DFT results

compound & symmetry & system & method & result \\
\hline
hydroxylated monoclinic HfO2(-111), with 2.3 terminal OH and 2.3 bridging OH per nm² & - & O atom (bonded to C and Al, and to Hf of the surface) of intact adsorbed AlMe2(OiPr), coverage 0.76 per nm² & r2SCAN on r2SCAN+rVV10 geometries & Bader effective charge of oxygen in the ground state -1.33 e; net Bader charge of the core-ionized oxygen atom, core-hole charge included -0.79 e; gain in QTAIM electron population of the adsorbate due to the core hole (exaggerates the charge transfer) 0.20 \\
quartz (SiO$_2$) & P3$_2$21 & complex formed by a H interstitial and a native O interstitial ($\mathrm{H_{i}}$–$\mathrm{O_{i}}$), charge +1, atom: O with 1 O at 1.46 Å and 2 Si at 1.75 to 1.76 Å, bonded to the defect's own O & r2SCAN meta-GGA & ground-state partial charge on oxygen from Bader analysis -0.99 e; O Bader charge variation ΔQ with respect to the perfect lattice 0.63 e \\